DFT results

In experiments on unstrained As2Te3 (monoclinic, C2/m), the band gap is 1.0 eV (0 K). We ran HSE06+D3 on α-As2Te3 (C2/m) (-0.8% biaxial strain in the (100) plane) and found that its theoretical smallest direct gap is 0.846 eV, its energy relative to the unstrained cell is 0.942 meV/atom and its mean in-plane stress, positive in tension is -0.658 GPa.